Within r²SCAN, YRhAl in Pnma is found to have an energy of formation of -0.96 eV per atom.